First-principles data

Task: estimate the HSE06 result for the trigonal Rh3NiGa2(11-20) surface (P-3m1) (film thickness 6.3 Å).
Answer: spin polarization around the Fermi energy -22.85 % and max. atomic spin moment ms 1.374 μ_B

Task: estimate the r²SCAN result for an aluminum atom occupying a chromium lattice site (Al(Cr)) in hexagonal Cr2MoVN4 (P-6m2) (x_Al = 12.5%) (remark: doubtful).
Answer: spin polarization around the Fermi energy -13.58 % and max. atomic spin moment ms 2.400 μ_B

Q: What does r²SCAN give for the tetragonal TiAg2Al(110) surface (P4/mmm) (film thickness 6.3 Å)?
A: The spin polarization around the Fermi energy is 22.76 % and the max. atomic spin moment ms is 1.433 μ_B.

Q: What does rVV10 give for a two-dimensional (2D) nanosheet of monoclinic Hf2VTe6 (C2/m) (thickness of 2 layers)?
A: The spin polarization around the Fermi energy is 67.33 % and the max. atomic spin moment ms is 1.650 μ_B.